Calculated properties

According to PBEsol ΔSCF on r²SCAN+rVV10 geometries, a surface Ga atom (bonded to 3 N, and to Cl of the adsorbate; level with the adsorbate-free surface's top heavy atom) beside reacted HCl (split into Cl (on Ga) and H (on N)) on pristine GaN (10-10) facet (at a coverage of 1.01/nm²) (remark: its lab check passed, but had no case like this; other products may be lower) has a core-level Ga 2p3/2 binding-energy shift (relative to the substrate's own line) of 0.54 eV. According to HSE06 ΔSCF on r²SCAN+rVV10 geometries, a surface Ga atom (bonded to 3 As, and to Cl of the adsorbate; 0.4 Å below the adsorbate-free surface's top heavy atom) beside reacted Si2Cl6 (split into Cl5Si2 (on As) and Cl (on Ga)) on pristine In0.5Ga0.5As (110) facet (at a coverage of 0.69/nm²) (remark: its lab check passed, but had no case like this; the alloy is an ordered stand-in; other products may be lower) has a core-level Ga 2p3/2 binding-energy shift (relative to the substrate's own line) of 0.13 eV. At the HSE06 ΔSCF on r²SCAN+rVV10 geometries level, a surface Ga atom (bonded to 5 O, and to C of the adsorbate; 1.6 Å below the adsorbate-free surface's top heavy atom) beside the adsorbed product of the step O-GaMe2* → O-Ga(CH2)* + CH4 (earlier: GaMe3 binds at O-H and loses Me as CH4) on hydroxylated β-Ga2O3(010), with 5.8 terminal OH and 5.8 bridging OH per nm² (coverage 0.73 per nm²) (remark: its lab check passed, but had no case like this; the product may have lower forms) shows a core-level Ga 2p3/2 binding-energy shift (relative to the substrate's own line) of -0.35 eV. At the PBEsol ΔSCF on r²SCAN+rVV10 geometries level, a surface Ga atom (bonded to 3 As, and to Cl of the adsorbate; 0.6 Å below the adsorbate-free surface's top heavy atom) beside intact adsorbed Cl2 on pristine GaAs (110) facet (at a coverage of 0.74/nm²) (remark: its lab check passed, but had no case like this; at best metastable, as a reacted form is lower) shows a core-level Ga 2p3/2 binding-energy shift (relative to the substrate's own line) of 0.25 eV.